{"formula": "the gas-phase reaction Mg(Me-amd)2 → Mg(Me-amd) + Me-amd", "case": "Me-amd: N,N'-dimethylacetamidinato", "xc": "CCSD(T)//PBE0-D3(BJ)", "remark": "not checked against measurements; the program warned about an electronic state", "bond dissociation enthalpy at 298 K [kJ/mol]": 453.7}
{"formula": "the gas-phase reaction FeCp2 → FeCp + Cp", "xc": "r²SCAN-D4//PBE0-D3(BJ)", "remark": "not checked against measurements; a ground state's spin is unsure", "bond dissociation enthalpy at 298 K [kJ/mol]": 447.5}